First-principles data

FeCo2Ni4 (R-3m), (11-20) surface, 4.9 Å film; EAM (force field); surface energy: 2.07 J/m²
Ta2MoCN2 (Amm2), (010) surface, 18.2 Å film; DFT (r2SCAN); surface energy: 3.52 J/m²
monoclinic AlBP2(010) surface (Cm, #8), 5.0 Å film; DFT (r2SCAN) (remark: doubtful: it includes the strain energy of another functional's geometry); surface energy: 1.05 J/m²
LiBC5 (Amm2), (010) surface, 11.5 Å film; PET-OMAD-S (machine-learned potential); surface energy: 3.60 J/m²
monoclinic VCrPt4(100) surface (C2/m, #12), 8.4 Å film; MACE-MPA-0 (machine-learned potential) (remark: not the ground state); surface energy: 2.02 J/m²
tetragonal TiMoC(100) surface (I-4m2, #119), 8.5 Å film; DFT (r2SCAN); surface energy: 2.25 J/m²
C16 Al2Cu(100) surface, 6.1 Å film; DFT (r2SCAN); surface energy: 1.42 J/m²
orthorhombic SiC(100) surface (Ama2, #40), 5.7 Å film; PET-OMat-S (machine-learned potential); surface energy: -0.24 J/m² [experiment: SiC (phase not stated): mean surface energy = 2.8 J/m² (ceramic)]
tetragonal Ga3NAs2(100) surface (I-4m2, #119), 3.8 Å film; RPBE (remark: doubtful: it includes the strain energy of another functional's geometry); surface energy: 0.27 J/m²
tetragonal ordered Hf0.5Ti0.5O2(100) surface (I-4m2, #119), 3.9 Å film; DFT (PBEsol); surface energy: 0.73 J/m²
orthorhombic Sc2Pt3Si2(010) surface (Pbam, #55), 13.0 Å film; DFT (r2SCAN); surface energy: 1.95 J/m²
trigonal CSi2(10-10) surface (P-3m1, #164), 8.3 Å film; Tersoff (force field); surface energy: 1.56 J/m²
wurtzite BN(10-10) surface, 8.8 Å film; WC (remark: doubtful: it includes the strain energy of another functional's geometry); surface energy: 2.23 J/m²
rhombohedral ordered AlP0.5Sb0.5(11-20) surface (R3m, #160), 10.3 Å film; PET-OMAD-S+D3(BJ) (machine-learned potential); surface energy: 0.89 J/m²
orthorhombic NiGe(100) surface (Pnma, #62), 5.4 Å film; DFT (r2SCAN) (remark: doubtful: it includes the strain energy of another functional's geometry); surface energy: 1.76 J/m²
tetragonal ordered Hf0.5Zr0.5O2(100) surface (I-4m2, #119), 6.0 Å film; PET-OMAD-S (machine-learned potential); surface energy: 1.05 J/m²